Relaxed structures from a DFT study of Be on Si's site next to interstitial O in SiC (P63mc); 4H polytype

They can include metastable forms, forms that only their symmetry keeps from distorting, and reference structures, such as a clean host or a free molecule. Many lattices were held, and may come from another functional. Learned potentials proposed many of the starting structures, and made any amorphous part.

A supercell with the defect (1 Be, 48 C, 1 O and 47 Si atoms), relaxed in r2SCAN:
97
Lattice="9.2337 5.3311 0 -9.2337 5.3311 0 0 5.3311 10.0772" pbc="T T T"
Si 0.007 0.006 0.003
Si -4.613 2.669 0.003
Si -3.084 5.337 0.004
Si 1.536 8 0.003
Si -6.155 5.331 0.059
C 1.57 2.832 1.778
O -6.153 7.664 1.845
C -4.653 8.163 1.78
C -1.48 2.674 1.885
C -6.156 5.146 1.919
C -3.1 5.323 1.897
C -0.021 5.341 1.883
C 6.178 5.342 1.884
C 3.078 5.373 1.883
C -1.599 8.003 1.883
C 1.499 7.965 1.893
C 4.657 7.962 1.893
C 0.022 10.653 1.895
Si 0.067 1.764 2.528
Si -4.62 4.387 2.536
Si -1.538 4.447 2.525
Si 1.539 4.533 2.533
Si 4.618 4.534 2.533
Si -3.144 7.093 2.528
Si -0.039 7.103 2.521
Si 3.078 7.126 2.522
Si 6.196 7.103 2.521
Si 1.543 9.718 2.535
Si -1.538 9.777 2.524
Be -6.153 6.57 2.865
C -1.536 4.437 4.415
C 1.546 4.439 4.416
C -3.095 7.104 4.409
C -0.011 7.096 4.413
C 3.079 7.104 4.417
C 6.17 7.096 4.414
C 4.623 9.75 4.433
C -4.621 9.771 4.417
C -1.539 9.768 4.414
C 1.535 9.75 4.433
C 0.021 12.434 4.408
C -6.153 7.051 4.503
Si -3.082 5.324 5.036
Si 0 5.323 5.045
Si 3.079 5.331 5.048
Si -7.665 7.976 5.037
Si -4.643 7.976 5.038
Si -1.551 7.991 5.031
Si 1.532 7.983 5.042
Si 4.625 7.983 5.042
Si 7.708 7.991 5.032
Si -3.077 10.654 5.044
Si 0.006 10.655 5.036
Si 3.079 10.637 5.082
C 0.002 5.33 6.932
C -4.614 8.001 6.933
C -1.547 7.995 6.917
C 1.534 7.988 6.928
C 4.621 7.988 6.928
C -6.156 10.659 6.934
C -3.08 10.661 6.932
C -0.003 10.668 6.919
C 6.158 10.668 6.92
C -1.531 13.326 6.917
C 1.537 13.332 6.932
C 3.078 10.647 6.952
Si -0.011 8.892 7.532
Si 3.077 8.885 7.542
Si 6.166 8.892 7.533
Si -1.537 6.223 7.554
Si 1.542 6.214 7.567
Si -6.156 8.882 7.568
Si -3.081 8.885 7.56
Si -4.621 11.545 7.567
Si -1.542 11.554 7.554
Si 1.538 11.554 7.556
Si 4.616 11.554 7.556
Si 0.003 14.216 7.56
C -0.018 8.907 9.417
C 3.078 8.909 9.416
C 6.174 8.908 9.418
C -1.532 6.23 9.452
C 1.545 6.231 9.47
C -6.156 8.89 9.46
C -3.076 8.892 9.459
C -4.623 11.562 9.47
C -1.546 11.561 9.452
C 1.533 11.558 9.451
C 4.622 11.558 9.45
C -0.002 14.223 9.458
Si 1.529 8.035 9.985
Si 4.629 8.035 9.986
Si -1.531 8.006 10.066
Si -0.006 10.674 10.065
Si 3.078 10.678 10.062
Si 6.163 10.674 10.065
Si -1.546 13.336 10.066

A supercell with the defect (1 Be, 48 C, 1 O and 47 Si atoms), relaxed in HSE06:
97
Lattice="9.2337 5.3311 0 -9.2337 5.3311 0 0 5.3311 10.0772" pbc="T T T"
Si 0.007 0.006 0.002
Si -4.613 2.669 0.003
Si -3.084 5.337 0.003
Si 1.536 8 0.003
Si -6.155 5.33 0.058
C 1.603 2.829 1.778
C -4.687 8.16 1.78
C -1.475 2.673 1.885
C -6.156 5.146 1.917
C -3.101 5.324 1.897
C -0.021 5.34 1.883
C 6.178 5.341 1.883
C 3.078 5.377 1.882
O -6.155 7.677 1.871
C -1.604 8.002 1.884
C 1.497 7.964 1.893
C 4.659 7.961 1.893
C 0.024 10.654 1.895
Si 0.078 1.766 2.525
Si -4.62 4.385 2.535
Si -1.539 4.447 2.524
Si 1.54 4.534 2.531
Si 4.617 4.535 2.532
Si -3.156 7.096 2.526
Si -0.043 7.102 2.52
Si 3.078 7.129 2.521
Si 6.199 7.103 2.52
Si 1.543 9.717 2.535
Si -1.537 9.778 2.523
Be -6.153 6.564 2.871
C -1.537 4.437 4.415
C 1.546 4.439 4.416
C -3.097 7.105 4.408
C -0.012 7.096 4.413
C 3.079 7.104 4.417
C 6.171 7.096 4.413
C 1.536 9.75 4.432
C 4.623 9.749 4.433
C -4.621 9.77 4.417
C -1.538 9.768 4.414
C 0.023 12.435 4.407
C -6.153 7.049 4.509
Si -3.082 5.325 5.035
Si 0 5.323 5.044
Si 3.079 5.331 5.047
Si -7.665 7.976 5.04
Si -4.643 7.976 5.04
Si -1.551 7.991 5.03
Si 1.532 7.982 5.041
Si 4.626 7.982 5.041
Si 7.709 7.991 5.03
Si -3.076 10.654 5.044
Si 0.007 10.656 5.034
Si 3.079 10.635 5.084
C 0.002 5.329 6.932
C -4.614 8.001 6.935
C -1.547 7.995 6.916
C 1.534 7.987 6.927
C 4.622 7.987 6.928
C -6.156 10.659 6.934
C -3.079 10.66 6.932
C -0.003 10.668 6.919
C 6.158 10.668 6.919
C -1.531 13.326 6.917
C 1.537 13.332 6.934
C 3.078 10.646 6.954
Si -0.011 8.892 7.532
Si 3.077 8.883 7.541
Si 6.165 8.892 7.532
Si -1.537 6.223 7.554
Si 1.542 6.213 7.566
Si -6.156 8.882 7.569
Si -3.081 8.885 7.561
Si -4.621 11.544 7.566
Si -1.542 11.553 7.554
Si 1.538 11.553 7.556
Si 4.616 11.553 7.556
Si 0.002 14.216 7.56
C -0.017 8.907 9.417
C 3.078 8.909 9.415
C 6.173 8.908 9.418
C -1.532 6.23 9.451
C 1.546 6.23 9.469
C -6.156 8.889 9.46
C -3.076 8.892 9.459
C -4.624 11.561 9.469
C -1.547 11.561 9.451
C 1.533 11.559 9.45
C 4.622 11.558 9.45
C -0.003 14.223 9.458
Si 1.529 8.035 9.983
Si 4.628 8.035 9.984
Si -1.53 8.006 10.066
Si -0.006 10.674 10.065
Si 3.078 10.679 10.061
Si 6.163 10.674 10.065
Si -1.547 13.336 10.066

A supercell with the defect (1 Be, 48 C, 1 O and 47 Si atoms), relaxed in PBEsol:
97
Lattice="9.2337 5.3311 0 -9.2337 5.3311 0 0 5.3311 10.0772" pbc="T T T"
Si 0.006 0.006 0.003
Si -4.613 2.669 0.003
Si -3.083 5.337 0.004
Si 1.536 8.001 0.003
Si -6.155 5.332 0.057
C 1.599 2.824 1.784
O -6.153 7.64 1.818
C -4.685 8.155 1.786
C -1.473 2.671 1.886
C -6.156 5.139 1.916
C -3.1 5.323 1.898
C -0.02 5.336 1.883
C 6.177 5.337 1.883
C 3.077 5.375 1.883
C -1.606 8 1.884
C 1.495 7.962 1.893
C 4.661 7.959 1.893
C 0.022 10.653 1.896
Si 0.084 1.767 2.526
Si -4.615 4.383 2.537
Si -1.538 4.445 2.525
Si 1.54 4.531 2.535
Si 4.616 4.532 2.536
Si -3.161 7.096 2.526
Si -0.045 7.1 2.521
Si 3.078 7.129 2.522
Si 6.201 7.1 2.52
Si 1.538 9.715 2.537
Si -1.537 9.775 2.524
Be -6.153 6.555 2.869
C -1.537 4.438 4.416
C 1.545 4.441 4.419
C -3.096 7.106 4.408
C -0.012 7.097 4.413
C 3.08 7.106 4.417
C 6.171 7.097 4.413
C -4.621 9.773 4.42
C -1.538 9.769 4.414
C 1.535 9.752 4.432
C 4.624 9.751 4.433
C 0.022 12.437 4.408
C -6.152 7.058 4.498
Si -3.082 5.327 5.036
Si 0 5.325 5.046
Si 3.079 5.333 5.05
Si -7.667 7.98 5.039
Si -4.641 7.981 5.039
Si -1.551 7.992 5.03
Si 1.532 7.983 5.041
Si 4.627 7.983 5.042
Si 7.709 7.991 5.03
Si -3.076 10.656 5.046
Si 0.006 10.658 5.035
Si 3.079 10.638 5.08
C 0.001 5.331 6.933
C -4.614 8.003 6.934
C -1.547 7.996 6.916
C 1.533 7.988 6.928
C 4.622 7.988 6.929
C -6.156 10.661 6.936
C -3.079 10.662 6.933
C -0.003 10.67 6.919
C 6.158 10.67 6.92
C -1.531 13.327 6.917
C 1.537 13.333 6.933
C 3.077 10.65 6.951
Si -0.012 8.893 7.53
Si 3.077 8.885 7.541
Si 6.166 8.893 7.532
Si -1.538 6.224 7.555
Si 1.541 6.215 7.568
Si -6.156 8.883 7.569
Si -3.081 8.886 7.562
Si -4.62 11.546 7.569
Si -1.542 11.555 7.555
Si 1.538 11.555 7.556
Si 4.616 11.555 7.556
Si 0.002 14.217 7.561
C -0.02 8.908 9.416
C 3.078 8.911 9.415
C 6.176 8.909 9.417
C -1.532 6.231 9.452
C 1.545 6.231 9.47
C -6.156 8.891 9.46
C -3.076 8.893 9.46
C -4.623 11.562 9.471
C -1.546 11.561 9.452
C 1.533 11.559 9.45
C 4.622 11.559 9.45
C -0.003 14.223 9.459
Si 1.527 8.036 9.984
Si 4.631 8.037 9.985
Si -1.53 8.006 10.067
Si -0.005 10.674 10.065
Si 3.078 10.679 10.062
Si 6.162 10.674 10.065
Si -1.546 13.336 10.067

A supercell with the defect (1 Be, 48 C, 1 O and 47 Si atoms), relaxed in RPBE:
97
Lattice="9.2337 5.3311 0 -9.2337 5.3311 0 0 5.3311 10.0772" pbc="T T T"
Si 0.007 0.006 0.003
Si -4.613 2.669 0.003
Si -3.084 5.337 0.004
Si 1.536 8.001 0.003
Si -6.155 5.331 0.057
C 1.574 2.827 1.784
O -6.153 7.637 1.813
C -4.659 8.158 1.786
C -1.476 2.672 1.886
C -6.156 5.138 1.916
C -3.1 5.322 1.898
C -0.022 5.338 1.883
C 6.178 5.34 1.883
C 3.077 5.373 1.882
C -1.603 8.001 1.884
C 1.496 7.962 1.893
C 4.66 7.959 1.893
C 0.022 10.653 1.896
Si 0.075 1.765 2.527
Si -4.616 4.384 2.538
Si -1.539 4.446 2.525
Si 1.538 4.533 2.536
Si 4.618 4.534 2.536
Si -3.153 7.095 2.528
Si -0.044 7.101 2.521
Si 3.078 7.128 2.522
Si 6.2 7.102 2.521
Si 1.539 9.715 2.537
Si -1.537 9.776 2.524
Be -6.153 6.555 2.87
C -1.537 4.438 4.416
C 1.545 4.44 4.419
C -3.095 7.106 4.409
C -0.012 7.097 4.413
C 3.079 7.106 4.417
C 6.171 7.097 4.413
C -4.621 9.772 4.419
C -1.538 9.769 4.414
C 1.535 9.752 4.433
C 4.624 9.751 4.433
C 0.021 12.436 4.408
C -6.152 7.057 4.498
Si -3.081 5.327 5.036
Si 0 5.324 5.045
Si 3.079 5.332 5.049
Si -7.667 7.979 5.038
Si -4.641 7.979 5.039
Si -1.551 7.992 5.031
Si 1.532 7.983 5.042
Si 4.626 7.983 5.042
Si 7.709 7.991 5.031
Si -3.076 10.655 5.045
Si 0.006 10.658 5.035
Si 3.079 10.638 5.08
C 0.001 5.331 6.933
C -4.614 8.002 6.933
C -1.547 7.996 6.917
C 1.533 7.988 6.928
C 4.622 7.988 6.929
C -6.156 10.66 6.936
C -3.079 10.662 6.933
C -0.003 10.67 6.919
C 6.158 10.67 6.92
C -1.531 13.327 6.917
C 1.537 13.333 6.932
C 3.078 10.65 6.952
Si -0.012 8.893 7.531
Si 3.077 8.885 7.541
Si 6.166 8.893 7.532
Si -1.538 6.224 7.555
Si 1.541 6.214 7.568
Si -6.156 8.883 7.568
Si -3.081 8.886 7.562
Si -4.62 11.546 7.569
Si -1.542 11.555 7.555
Si 1.538 11.555 7.556
Si 4.616 11.555 7.556
Si 0.002 14.217 7.561
C -0.02 8.909 9.415
C 3.078 8.911 9.415
C 6.176 8.909 9.416
C 4.622 11.559 9.45
C -1.532 6.231 9.452
C 1.545 6.23 9.47
C -6.156 8.89 9.46
C -3.077 8.893 9.459
C -4.623 11.562 9.471
C -1.547 11.561 9.452
C 1.533 11.559 9.45
C -0.002 14.223 9.458
Si 1.526 8.036 9.984
Si 4.631 8.037 9.985
Si -1.531 8.006 10.067
Si -0.006 10.674 10.065
Si 3.078 10.679 10.061
Si 6.163 10.675 10.065
Si -1.546 13.337 10.067
